First-principles data

| formula | symmetry | system | theory | remark | result | expt. |
|---|---|---|---|---|---|---|
| rhombohedral CuAlSn2O6 | R3 | - | MACE-MPA-0 (machine-learned potential) | - | isotropic shear modulus μ (Hill approximation) 64.77 GPa; Young's modulus E in the Hill approximation 171.9 GPa; elastic stiffness coefficient c11 294.9 GPa; elastic stiffness coefficient c12 151.8 GPa; elastic stiffness coefficient c13 99.08 GPa; elastic stiffness coefficient c33 228.6 GPa | - |
| Rb2SrCd2O4 | C2/m | - | DFT (PBEsol) | - | ΔHf -1.5 eV per atom | - |
| cubic GaB3N4 | P-43m | - | WC | - | hole eff. mass (directional harmonic avg.) 0.673 m₀ | - |
| rhombohedral Y2NS | R3m | - | DFT (PBEsol) | - | bulk modulus B 126 GPa | - |
| monoclinic V4NiPd | P2/m | - | hybrid DFT (HSE06) | - | DOS within ~0.4 eV of EF 0.720 states/eV per atom | - |
| orthorhombic La3SbAs2 | Immm | - | r²SCAN+SOC | - | DOS within ~0.2 eV of EF 0.065 states/eV per atom | - |
| monoclinic SnPbGe7Si | Cm | - | MACE-MPA-0 (machine-learned potential) | - | isotropic shear modulus μ (Hill approximation) 26.56 GPa; Young's modulus E in the Hill approximation 68.93 GPa; maximum phonon frequency at Γ (simulation cell) 315.2 cm-1; mixing enthalpy with respect to Cm Sn2Ge7Si and Cm Pb2Ge7Si 0.591 meV per atom; Hill-averaged Poisson ratio 0.298; polycrystalline longitudinal sound velocity 4.058 km/s | - |
| tetragonal MgWO4 | I41/a | - | hybrid DFT (HSE06) | - | ΔHf -2.3 eV per atom | MgWO4 (P2/c): formation enthalpy -1515.9 kJ/mol (298.15 K, emf) |
| tetragonal LuAu2GaS4 | I-4 | - | PET-OMat-S (machine-learned potential) | - | lowest optical phonon frequency at Γ (imaginary shown as negative) -42.12 cm-1 | - |
| trigonal In3Al3As2Sb4 | P3m1 | - | DFT (r2SCAN) | - | volume per atom 30 Å³/atom | - |
| orthorhombic Rh4Ni | Immm | - | DFT (PBEsol) | - | ΘD (elastic) 495.8 K | - |
| tetragonal NaLiSe | P4/nmm | - | PET-OMat-S+D3(BJ) (machine-learned potential) | - | isotropic shear modulus μ (Hill approximation) 24.21 GPa; Young's modulus E in the Hill approximation 58.78 GPa; elastic stiffness coefficient c11 76.20 GPa; elastic stiffness coefficient c12 6.75 GPa; elastic stiffness coefficient c13 19.62 GPa; elastic stiffness coefficient c33 63.91 GPa | - |
| monoclinic Sn2Se3S | C2 | - | DFT (r2SCAN) | - | low-frequency dielectric constant 10 | - |
| LaTaAsO | P4/nmm | - | MACE-MPA-0 (machine-learned potential) | - | bulk modulus B 125 GPa | - |
| tetragonal Sc2RuPd | P4/mmm | using the Sc2RuNi cell parameters | BEEF-vdW | - | DOS within ~0.2 eV of EF 0.323 states/eV per atom | - |
| trigonal Ta2Mo2CN | P-3m1 | - | vdW-DF3-opt1 | - | DOS within ~0.2 eV of EF 0.565 states/eV per atom | - |
| orthorhombic CdMg2ZnSeTe3 | Amm2 | - | DFT (r2SCAN) | - | ΔHf -0.8 eV per atom | - |
| monoclinic In2Ga2SSe3 | Pm | (001) plane strained biaxially by -2% | PET-OMat-S+D3(BJ) (machine-learned potential) | - | volume per atom 25 Å³/atom | - |
| trigonal CsKPH | P3m1 | - | hybrid DFT (HSE06) | - | volume per atom 33 Å³/atom | - |
| rhombohedral Na4BaP2 | R-3m | - | hybrid DFT (HSE06) | - | computed direct band gap 1.583 eV | - |
| SrZrAs2O8 | C2/m | - | hybrid DFT (HSE06) | - | bulk modulus B 55 GPa | - |
| rhombohedral Sn5S2Se2Te | R3m | (10-10) plane strained biaxially by +1.2% | DFT (r2SCAN) | without LO-TO splitting | maximum zone-center phonon frequency (no LO-TO splitting) 219 cm-1 | - |
| orthorhombic NbPdPt | Imm2 | using the NbCoPd cell parameters | PET-OMat-S (machine-learned potential) | doubtful; without LO-TO splitting | maximum zone-center phonon frequency (no LO-TO splitting) 214 cm-1 | - |
| orthorhombic CdPb3S3Se | Pmmm | - | DFT (r2SCAN) | doubtful | hole eff. mass (directional harmonic avg.) 0.113 m₀ | - |